compound  symmetry  case  theory  remark  result
bare monoclinic HfO2(001)  -  C atom (in C3H9Si; bonded to 3 H and Si; C-Si 1.88 Å) of reacted SiHMe3 (split into C3H9Si (on Hf and O) and H (on Hf)), coverage 0.95 per nm²  HSE06 ΔSCF on r2SCAN+rVV10 geometries  its lab check passed, but had no case like this; the surface is metastable, as it has a lower form; other products may be lower  C 1s binding energy (referenced to the vacuum level of the adsorbate-free surface, calibrated to one measured line) 290.01 eV
indium zinc oxide (amorphous, 1 In per 1 Zn)  -  O atom (bonded to 1 In and 3 Zn; 2.98 Å from the defect) at an O vacancy (charge +2; the missing O was bonded to 3 In and 1 Zn; nearest metals Zn at 1.8 Å, In at 2.5 Å, In at 2.7 Å, In at 2.7 Å and Zn at 3.0 Å)  HSE06 on r2SCAN geometries  such values missed their lab check; a learned potential made the glass; includes a lasting rearrangement of the glass  ¹⁷O quadrupole coupling constant (C_Q) -2.87 MHz
amorphous phase of In-Ga-Zn-O with 3:1:2 cation stoichiometry  -  O atom (bonded to 4 In; 3.86 Å from the defect) at an O vacancy holding two H (charge 0; as two H on metals; the missing O was bonded to 1 In and 2 Zn; nearest metals Zn at 2.0 Å, In at 2.0 Å, Zn at 2.3 Å, In at 3.2 Å and Ga at 3.5 Å)  HSE06 on r2SCAN geometries  such values missed their lab check; a learned potential made the glass  ¹⁷O quadrupole coupling constant (C_Q) 2.87 MHz
reaction Mo((CH3)3CN)2Cl2* → Mo(CH3C(CH2)(CH3)N)((CH3)3CN)Cl2* + H* on Mo(110) precovered with 2.3 (CH3)3CN per nm²  -  1.75 nm² cell  harmonic transition-state theory on RPBE//rev-vdW-DF2  it may split as it lands; may be too fast, as any rise to the separated fragments isn't counted; the reactant is unbound in this method, so this means little  log10 k_f(200 °C) in s⁻¹ 5.5; log10 k_f(300 °C) in s⁻¹ 6.8; log10 k_f(400 °C) in s⁻¹ 7.8
amorphous phase of In-Ga-Zn-O with 1:1:4 cation stoichiometry  -  O atom (bonded to 3 Zn; to 1 In and 3 Zn without the defect; 2.67 Å from the defect) at interstitial H (charge -1; as a hydroxyl; nearest metals Zn at 2.5 Å, Zn at 2.5 Å, In at 2.7 Å, Zn at 2.7 Å and Zn at 2.8 Å)  DFT-r2SCAN  not checked against measurements; a learned potential made the glass; metals trap two of the electrons, and in HSE06 such forms are almost never as stable as charge +1; includes a lasting rearrangement of the glass; without the cell's charged background, about 0.2 eV higher per unit of positive charge; with the core hole its sign may differ  initial-state O 1s core-level binding energy shift relative to the O average in the defect-free film -0.61 eV; O 1s binding energy shift in the initial-state approximation, relative to the same atom without the defect -0.70 eV
β-Si3N4(0001) with 6.0 OH and 6.0 NH per nm²  -  etch step (*N)SiF3 + HCl(g) → *NH + SiClF3(g) (HCl breaking the last Si-N back bond; once the site has reacted with 2 HF), 1.50 nm² cell  transition-state theory on HSE06-D3(BJ)//r2SCAN+rVV10 with a ωB97M-V cluster correction  r2SCAN+rVV10 missed its lab check on barriers; a higher saddle may lie on the way; a proton is already shared or passed in the adsorbed state; other bonds change too; the reference surface relaxed to a lower form; the surface is metastable, as it has a lower form  log10 of the rate constant in s⁻¹ for reaction from the adsorbed state at 25 °C -11.9; log10 of the rate constant in s⁻¹ for reaction from the adsorbed state at 250 °C -1.2; log10 of the rate constant in s⁻¹ for reaction from the adsorbed state at 600 °C 4.5
indium gallium oxide (amorphous, 1 In per 5 Ga)  -  O atom (bonded to 3 Ga; 2.85 Å from the defect) at interstitial H (charge +1; as a hydroxyl; nearest metals Ga at 2.3 Å, Ga at 2.5 Å, Ga at 2.6 Å, Ga at 3.0 Å and Ga at 3.2 Å)  HSE06 on r2SCAN geometries  such values missed their lab check; a learned potential made the glass  ¹⁷O quadrupole coupling constant (C_Q) 5.69 MHz
bare cubic TaN(100), distorted  -  C atom (bonded to 3 H and Al, and to Ta of the surface) of intact adsorbed AlMe2Cl, coverage 0.65 per nm²  r2SCAN on r2SCAN+rVV10 geometries  the thin slab distorts; the surface is metastable, as it has a lower form  ground-state Bader charge of C -0.76 e; q_Bader(C) with the core hole (hole charge included) -1.42 e; increase in the adsorbate's Bader electron population with the core hole (an overestimate of the charge transfer) 0.35
indium gallium oxide (amorphous, 1 In per 1 Ga)  -  O atom (neighbours Ga at 1.95 Å (which has 5 O), Ga at 2.11 Å (4 O), In at 2.18 Å (4 O), In at 2.32 Å (6 O); 2.69 Å from the defect) at an O vacancy with one H 3.1 Å away (charge 0; as H on metal; the missing O was bonded to 1 In and 2 Ga; the metals nearest to the vacant site are Ga at 1.9 Å, Ga at 2.2 Å, In at 2.2 Å, Ga at 2.6 Å and Ga at 3.5 Å)  HSE06 on r2SCAN geometries  a learned potential made the glass; it may ionize in a larger cell; this form is never the stable one in HSE06  N_s↑ − N_s↓ in the atom's PAW sphere 0.015 electrons; on-site p spin magnetisation within the PAW radius 0.083 electrons
Os  P63/mmc  Pd migration by the vacancy mechanism, on Os's site, paired with a vacancy of Os  optB86b-vdW on r2SCAN geometries  the same calculation in r2SCAN missed its lab check on differences between solutes  Q with thermal equilibrium vacancies 6.01 eV; activation energy for diffusion with a frozen-in vacancy concentration 2.71 eV
freestanding monolayer h-BN with Nb substituted at the N site  -  -  DFT-HSE06  the conduction band edge is a weakly bound state; such values missed their lab check  transition level ε(+2/+1) measured down from the CBM 6.92 eV
cubic SrTiO3 (Pm-3m) with F on 1.23% of the O sites (6.2×10²⁰ cm⁻³)  -  periodic array of neutral dopants, at the undoped r2SCAN lattice, no spin-orbit coupling  TASK on r2SCAN geometries  the same calculation in HSE06 missed its lab check; forms that distort the whole host were lower  optical mass for the same number of electrons added to the frozen bands of the undoped host 0.748 m0; unscreened intraband plasma energy ħω_p of the dopant-free host with the Fermi level rigidly shifted to the same electron density 1.07 eV
BH* dissociation to B* and H* on the Rh(100) surface  -  -  optB88-vdW//rev-vdW-DF2  not checked against measurements  reaction energy for separately adsorbed reactants and products -0.35 eV
titanium diboride  P6/mmm  interstitial Re (Re_i) diffusion  RPBE on r2SCAN geometries  not checked against measurements  E_m in the (001) plane 0.81 eV; migration barrier in all three dimensions 1.57 eV; relative energy of the true interstitial configuration, referenced to the most stable configuration with the atom on a host site 0.32 eV; activation energy for migration as a true interstitial, with no stop on a host atom's site 0.49 eV
cristobalite-like germanium diselenide  I-42d  Cd dopant on a Ge site  r2SCAN+rVV10  -  d_NN(Cd–Se) at q = 0 2.51 Å; off-center distance of the Cd dopant, charge state 0 1.69 Å; d_NN(Cd–Se) at q = -1 2.59 Å; off-center distance of the Cd dopant, charge state -1 0.11 Å; d_NN(Cd–Se) at q = -2 2.63 Å; off-center distance of the Cd dopant, charge state -2 0.03 Å
Cl substituting for an inner S atom in freestanding single-layer TiS3  -  -  rev-vdW-DF2  depends on the cell's size; a carrier spreads over the cell; such values missed their lab check  transition level ε(+1/0) measured from the VBM 0.00 eV; transition level ε(+1/0) measured down from the CBM 0.30 eV; defect level ε(+1/0) with respect to the vacuum level -5.58 eV
2×1-reconstructed (100) face of silicon with one hydrogen atom chemisorbed on every dimer atom  -  band of the wag of CH2 bonded to C and N (mixed with the umbrella of CH3 bonded to C; 5 modes per cell) at the reacting site after the step Si-H* + Hf(NEt2)4 → Si-Hf(NEt2)3* + HNEt2, 1.2 nm² cell  DFT-PBEsol  the product may have lower forms  intensity-weighted mean harmonic frequency 1313 cm-1
Mn_4 cluster on 1L-WS2  -  lowest form found, unreacted with the surface  rev-vdW-DF2  the same calculation in r2SCAN+rVV10 missed its lab check  −E_form per atom of the adsorbed cluster, relative to isolated adatoms (positive = stable) 0.96 eV
gaseous SbBr3  -  name: antimony tribromide  binary-encounter-Bethe (BEB) theory on G0W0 levels//ωB97X-D3(BJ)  not checked against measurements  total electron-impact ionization cross section at 100 eV 15.9 Å²; total electron-impact ionization cross section at 200 eV 11.7 Å²; total electron-impact ionization cross section at 500 eV 6.43 Å²; total electron-impact ionization cross section at 1000 eV 3.79 Å²
single Cu adatom on 1 ML pseudomorphic Cu/Pt(111)  -  -  transition-state theory on RPBE with r2SCAN+rVV10's prefactor  not checked against measurements; the added element's arrangement is assumed; only a scale, as the barrier is under 3 kT  surface-diffusion hop rate per path, lowest-barrier direction, 25 °C 1.9e+11 s⁻¹; surface-diffusion hop rate per path, lowest-barrier direction, 100 °C 3.2e+11 s⁻¹; surface-diffusion hop rate per path, lowest-barrier direction, 250 °C 5.8e+11 s⁻¹; surface-diffusion hop rate per path, lowest-barrier direction, 400 °C 8e+11 s⁻¹
non-crystalline Zn2SiO4  -  reaction Si-O + NH3 → Si-NH2 + H-O of one molecule with one Si-O bond, at one 1.64 Å bond picked as typical, with the attacked Si bonded to 4 O, and the leaving O to 1 Si and 2 Zn at angles of 121° and 125° to the bond  transition-state theory on r2SCAN+rVV10  not checked against measurements; a learned potential made the glass; other bonds change too; the search is unsure in glasses with a metal; the highest of 2 saddles; includes the molecule's move from another atom, where it may react more easily; rough, as the saddle's unstable mode wasn't resolved; a higher saddle may lie on the way; no tunnelling or back reaction  lg k at 400 °C (rate constant k in s⁻¹, reactant molecule already beside the bond) 3.6; lg k at 900 °C (rate constant k in s⁻¹, reactant molecule already beside the bond) 7.7
a-ZrO2-coated a-Al2O3  -  Al atom (bonded to 4 O at 1.72 to 2.08 Å; 1.8 Å from the defect's centre; 1.6 Å into the amorphous Al2O3 from the interface) at an O vacancy (charge 0; 2.0 Å into the amorphous Al2O3 from the interface) in a stack  r2SCAN ΔSCF on HSE06 geometries  atoms' shifts narrowly missed their lab check; one small model of the interface; the frozen core made Al's shifts 12% off in test molecules  XPS binding-energy shift of Al 2p from the same atom's defect-free value -0.78 eV
wurtzite GaN with Ca on 18.8% of the cation sites and compensating vacancies on 6.25% of the N sites  -  stress-free, one quasi-random Ga39Ca9N45 cell, single domain  r2SCAN+rVV10  -  clamped-ion piezoelectric constant e33 -0.61 C m⁻²; internal-strain term of e33 1.74 C m⁻²; C33 (clamped-ion) 353 GPa
Ge dangling bond with mixed back-bonding (two Si, one Ge) near SiO2-covered relaxed Si0.5Ge0.5(001)  -  0.5 Å into the Si0.5Ge0.5 from interface 2, total charge 0, reaction: Ge• + HCl → Ge-Cl + H  HISS  one path at one site in one model; a route with other bond changes is lower; the released atom ends up bonded, not free; not checked against measurements  transition-state energy relative to the isolated neutral dangling bond and gas-phase HCl 1.57 eV
AlN(0001) with Al on-top site coverages θ(OH) = 0.75 and θ(H2O) = 0.25  -  band of the torsion of OH2 bonded to Al (mixed with the Al-O stretch of OH bonded to Al; one mode per cell), 1.0 nm² cell  r2SCAN+rVV10  the slab has an unscreened polarization field; noisy force constants  harmonic frequency 759 cm-1
amorphous In2O3 (a-In2O3)  -  In atom (with a share of the trapped electrons; neighbours O at 2.15, 2.24, 2.24 and 2.34 Å; nearest metal In at 3.10 Å; 3.28 Å from the defect) at interstitial H (charge -1; as a hydroxyl; nearest metals In at 2.5 Å, In at 2.6 Å, In at 2.6 Å, In at 2.7 Å and In at 3.0 Å)  LAK ΔSCF on r2SCAN geometries  not checked against measurements; a learned potential made the glass; it may ionize in a larger cell; metals trap two of the electrons, and in HSE06 such forms are almost never as stable as charge +1; includes a lasting rearrangement of the glass; without the cell's charged background, about 0.2 eV higher per unit of positive charge  core-electron binding energy shift ΔCEBE of In 3d from the In mean in the defect-free film -0.60 eV
cleavage of the Zr–O bond by aqueous OH⁻ in the Zr(OH)3-OZr(OH)3 cluster model of ZrO2  -  1 further explicit water, etchant at 1 mol/L, hydrolysis  ωB97M-V/SMD//B3LYP-D4  this method missed its lab check; includes the metal's uptake of water; the metal may hold too few waters; with so few waters the separated reactants lie too high, so the etchant seems too reactive; forms with a further bridge, which can be much lower, were left out  Gibbs energy change ΔG for forming the prereaction complex from the separated reactants at 25 °C -95.3 kJ mol⁻¹; ΔG_TS relative to the free reactants for Zr–O bond scission at 25 °C -38.8 kJ mol⁻¹; ΔG of the product complex vs. separated reactants (25 °C) -40.5 kJ mol⁻¹
amorphous phase of In-Ga-Zn-O with 1:4:1 cation stoichiometry  -  Ga atom (bonded to 4 O; 2.98 Å from the defect) at an O vacancy (charge +2; the missing O was bonded to 3 Ga; nearest metals Ga at 1.6 Å, Ga at 2.3 Å, Ga at 3.0 Å, Ga at 3.2 Å and Ga at 3.3 Å)  DFT-r2SCAN  such values missed their lab check; a learned potential made the glass; includes a lasting rearrangement of the glass  C_Q(⁷¹Ga) 25.1 MHz; η_Q 0.48
bare, unpassivated (101) surface of the anatase polymorph of TiO2  -  F atom (bonded to H, and to Ti of the surface; donating an H bond to O) of intact adsorbed HF, coverage 0.86 per nm²  HSE06 ΔSCF on r2SCAN+rVV10 geometries  its lab check passed, but had no case like this  F 1s binding energy (referenced to the vacuum level of the adsorbate-free surface, calibrated to one measured line) 692.57 eV
zinc-blende GaP  F-43m  N on P's site next to O on P's site, charge +1, atom: O with 3 Ga at 2.01 Å, part of the defect  DFT-r2SCAN  -  ground-state Bader charge of O -1.18 e
H/Ge(111) at a coverage of one H on every top-layer Ge atom  -  etch step (*Ge)GeF3 → *GeF + GeF2(g) (GeF2 leaving; once the site has reacted with 2 HF), 1.25 nm² cell  HSE06-D3(BJ)//r2SCAN+rVV10  r2SCAN+rVV10 missed its lab check on desorption; may include the relief of strain in an etched pit  net energy change of the reaction ending in isolated products 1.08 eV
gas-phase formation of WO(NH2)4 and HF from WO(NH2)3F and NH3 by protonolysis  -  -  ωB97X-D3(BJ)  -  interatomic distance R(W-N) of the newly created bond in the first product 1.98 Å; MBO of the newly formed W–N bond in product 1 1.19; Hirshfeld stockholder charge on the first product's tungsten atom 0.76 e; interatomic distance R(H-F) of the newly created bond in the second product 0.93 Å; Mayer bond order of the new H-F bond in the second product 0.97